First-principles data

alpha-aluminum(III) oxide (space group R-3c, #167), La replacing Al adjacent to an O monovacancy (La_Al–V_O), total magnetization (μB): 1 for q = +1, 0 for q = 0 by HISS (remark: such values missed their lab check) => lattice relaxation energy in charge state +1, starting from the relaxed structure of charge state 0 1.51 eV, HR factor, q = +1, starting at the q = 0 geometry 27, effective phonon energy ħΩ in charge state +1, along the +1/0 configuration coordinate 48 meV, lattice relaxation energy in charge state 0, starting from the relaxed structure of charge state +1 1.47 eV, HR factor, q = 0, starting at the q = +1 geometry 26, effective phonon energy ħΩ in charge state 0, along the +1/0 configuration coordinate 48 meV
elemental silicon-I, substitutional As impurity adjacent to a Cl interstitial (As_Si–Cl_i), net spin moment: 1 μB for charge +1, 0 μB for charge 0, metastable defect configuration for charge +1 by HSE06 hybrid DFT (remark: it has rearranged away from the named sites; one charge is never the lowest (negative U); such values missed their lab check) => lattice relaxation energy in charge state +1, starting from the relaxed structure of charge state 0 0.27 eV, HR factor, q = +1, starting at the q = 0 geometry 16, effective phonon energy ħΩ in charge state +1, along the +1/0 configuration coordinate 16 meV, lattice relaxation energy in charge state 0, starting from the relaxed structure of charge state +1 0.31 eV, HR factor, q = 0, starting at the q = +1 geometry 17, effective phonon energy ħΩ in charge state 0, along the +1/0 configuration coordinate 18 meV
beta-trisilicon tetranitride (space group P63/m, #176), O interstitial adjacent to an O interstitial (O_i–O_i), net spin moment: 0 μB for charge 0, 1 μB for charge -1, metastable defect configuration for charge -1 by DD-r2SCAN (remark: a lower electronic state was found; such values missed their lab check) => lattice relaxation energy in charge state 0, starting from the relaxed structure of charge state -1 1.39 eV, HR factor, q = 0, starting at the q = -1 geometry 30, effective phonon energy ħΩ in charge state 0, along the 0/-1 configuration coordinate 42 meV, lattice relaxation energy in charge state -1, starting from the relaxed structure of charge state 0 1.42 eV, HR factor, q = -1, starting at the q = 0 geometry 29, effective phonon energy ħΩ in charge state -1, along the 0/-1 configuration coordinate 44 meV
diamond (carbon), substitutional Li impurity (Li_C), total magnetization (μB): 2 for q = -1, 1 for q = -2 by HISS (remark: such values missed their lab check) => lattice relaxation energy in charge state -1, starting from the relaxed structure of charge state -2 0.20 eV, HR factor, q = -1, starting at the q = -2 geometry 2.4, effective phonon energy ħΩ in charge state -1, along the -1/-2 configuration coordinate 82 meV, lattice relaxation energy in charge state -2, starting from the relaxed structure of charge state -1 0.21 eV, HR factor, q = -2, starting at the q = -1 geometry 2.5, effective phonon energy ħΩ in charge state -2, along the -1/-2 configuration coordinate 83 meV
4H-carborundum (space group P63mc, #186), Ga replacing Si adjacent to vanadium replacing Si, first defect on the hexagonal (h) and second on the cubic (k) Si site, net magnetic moment 0 μB when the charge is 0 and 1 μB when it is -1 by DD-r2SCAN (remark: such values missed their lab check) => lattice relaxation energy in charge state 0, starting from the relaxed structure of charge state -1 0.36 eV, HR factor, q = 0, starting at the q = -1 geometry 4.2, effective phonon energy ħΩ in charge state 0, along the 0/-1 configuration coordinate 76 meV, lattice relaxation energy in charge state -1, starting from the relaxed structure of charge state 0 0.36 eV, HR factor, q = -1, starting at the q = 0 geometry 4.4, effective phonon energy ħΩ in charge state -1, along the 0/-1 configuration coordinate 75 meV
low quartz (silicon(IV) oxide), B replacing Si adjacent to a Cu interstitial (B_Si–Cu_i), total magnetization (μB): 0 for q = 0, 1 for q = -1 by r2SCAN meta-GGA (remark: one charge is never the lowest (negative U); such values missed their lab check) => lattice relaxation energy in charge state 0, starting from the relaxed structure of charge state -1 2.84 eV, HR factor, q = 0, starting at the q = -1 geometry 80, effective phonon energy ħΩ in charge state 0, along the 0/-1 configuration coordinate 32 meV, effective phonon energy ħΩ in charge state -1, along the 0/-1 configuration coordinate 30 meV, emission bandwidth at 0 K for hole capture by a center of charge -1 0.68 eV
wurtzite GaN (space group P63mc), Fe on Ga's site next to In on Ga's site, net spin 5 μB at charge 0 and 4 μB at charge -1, in a metastable form at charge -1 by HISS (remark: such values missed their lab check) => lattice relaxation energy in charge state 0, starting from the relaxed structure of charge state -1 0.63 eV, HR factor, q = 0, starting at the q = -1 geometry 8.6, effective phonon energy ħΩ in charge state 0, along the 0/-1 configuration coordinate 68 meV, lattice relaxation energy in charge state -1, starting from the relaxed structure of charge state 0 0.61 eV, HR factor, q = -1, starting at the q = 0 geometry 8.8, effective phonon energy ħΩ in charge state -1, along the 0/-1 configuration coordinate 63 meV
zinc-blende boron nitride, C replacing B (C_B), total magnetization (μB): 0 for q = +1, 1 for q = 0 by DD-r2SCAN (remark: one charge is never the lowest (negative U); such values missed their lab check) => lattice relaxation energy in charge state +1, starting from the relaxed structure of charge state 0 2.15 eV, HR factor, q = +1, starting at the q = 0 geometry 20, effective phonon energy ħΩ in charge state +1, along the +1/0 configuration coordinate 108 meV, effective phonon energy ħΩ in charge state 0, along the +1/0 configuration coordinate 83 meV, emission bandwidth at 0 K for hole capture by a center of charge 0 0.79 eV
wurtzite ZnO (space group P63mc), Sn on Zn's site, net spin 0 μB at charge +2 and 1 μB at charge +1 by r2SCAN meta-GGA (remark: one charge would lose its carrier to a band; depends on the cell's size; such values missed their lab check) => lattice relaxation energy in charge state +2, starting from the relaxed structure of charge state +1 0.33 eV, HR factor, q = +2, starting at the q = +1 geometry 6.1, effective phonon energy ħΩ in charge state +2, along the +2/+1 configuration coordinate 40 meV, effective phonon energy ħΩ in charge state +1, along the +2/+1 configuration coordinate 26 meV, emission bandwidth at 0 K for hole capture by a center of charge +1 0.35 eV
wurtzite AlN (space group P63mc), Ta on Al's site, net spin 1 μB at charge +1 and 2 μB at charge 0 by HISS (remark: such values missed their lab check) => lattice relaxation energy in charge state +1, starting from the relaxed structure of charge state 0 0.84 eV, HR factor, q = +1, starting at the q = 0 geometry 18, effective phonon energy ħΩ in charge state +1, along the +1/0 configuration coordinate 39 meV, lattice relaxation energy in charge state 0, starting from the relaxed structure of charge state +1 0.82 eV, HR factor, q = 0, starting at the q = +1 geometry 18, effective phonon energy ħΩ in charge state 0, along the +1/0 configuration coordinate 38 meV
monoclinic hafnium(IV) oxide (space group P21/c, #14), Ba replacing Hf adjacent to an O monovacancy (Ba_Hf–V_O), at the O site with 3 Hf neighbors (average distance 2.08 Å), spin moment 0 μB in the -2 charge state and 1 μB in the -3 charge state by HSE06 hybrid DFT (remark: from an extrapolated curve; such values missed their lab check) => lattice relaxation energy in charge state -3, starting from the relaxed structure of charge state -2 0.74 eV, HR factor, q = -3, starting at the q = -2 geometry 18
InGaZnO4 (indium gallium zinc oxide) (space group P2/m, #10), Mg replacing Zn adjacent to a F interstitial (Mg_Zn–F_i), ordered cation arrangement, net magnetization 1 μB (q = 0), 0 μB (q = -1) by HSE06 hybrid DFT (remark: the same atoms are lower as another defect; from an extrapolated curve; such values missed their lab check) => lattice relaxation energy in charge state 0, starting from the relaxed structure of charge state -1 1.07 eV, HR factor, q = 0, starting at the q = -1 geometry 46
periclase (magnesium monoxide), Fe replacing Mg (Fe_Mg), total magnetization (μB): 5 for q = +1, 4 for q = 0 by HSE06 hybrid DFT (remark: such values missed their lab check) => lattice relaxation energy in charge state +1, starting from the relaxed structure of charge state 0 1.21 eV, HR factor, q = +1, starting at the q = 0 geometry 15, effective phonon energy ħΩ in charge state +1, along the +1/0 configuration coordinate 75 meV, lattice relaxation energy in charge state 0, starting from the relaxed structure of charge state +1 1.24 eV, HR factor, q = 0, starting at the q = +1 geometry 16, effective phonon energy ħΩ in charge state 0, along the +1/0 configuration coordinate 74 meV
monoclinic gallium sesquioxide, Ti replacing Ga adjacent to an O monovacancy (Ti_Ga–V_O), with the Ga site 6-coordinated by O (⟨d⟩ = 2.00 Å) and the O site 4-coordinated by Ga (⟨d⟩ = 2.01 Å), net spin moment 0 μ_B at q = +3, 1 μ_B at q = +2 by DD-r2SCAN (remark: one charge is never the lowest (negative U); the pair isn't bound at some charges; such values missed their lab check) => lattice relaxation energy in charge state +3, starting from the relaxed structure of charge state +2 1.14 eV, HR factor, q = +3, starting at the q = +2 geometry 20, effective phonon energy ħΩ in charge state +3, along the +3/+2 configuration coordinate 51 meV, lattice relaxation energy in charge state +2, starting from the relaxed structure of charge state +3 1.18 eV, HR factor, q = +2, starting at the q = +3 geometry 21, effective phonon energy ħΩ in charge state +2, along the +3/+2 configuration coordinate 50 meV
hexagonal lanthanum sesquioxide, C replacing La (C_La), net spin moment: 0 μB for charge -1, 1 μB for charge -2, metastable defect configuration for charge -1 by HSE06 hybrid DFT (remark: it has rearranged away from the named sites; one charge is never the lowest (negative U); the same atoms are lower as another defect; from an extrapolated curve; such values missed their lab check) => lattice relaxation energy in charge state -2, starting from the relaxed structure of charge state -1 1.18 eV, HR factor, q = -2, starting at the q = -1 geometry 35
bixbyite diindium trioxide (space group Ia-3, #206), Mo replacing In adjacent to an In monovacancy (Mo_In–V_In), In sites: CN = 6 to O, d_avg = 2.18 Å, and CN = 6 to O, d_avg = 2.19 Å, M = 1 μB (q = +1), 0 μB (q = 0) by DD-r2SCAN (remark: one charge is never the lowest (negative U); such values missed their lab check) => lattice relaxation energy in charge state +1, starting from the relaxed structure of charge state 0 1.12 eV, HR factor, q = +1, starting at the q = 0 geometry 35, effective phonon energy ħΩ in charge state +1, along the +1/0 configuration coordinate 28 meV, lattice relaxation energy in charge state 0, starting from the relaxed structure of charge state +1 1.23 eV, HR factor, q = 0, starting at the q = +1 geometry 34, effective phonon energy ħΩ in charge state 0, along the +1/0 configuration coordinate 32 meV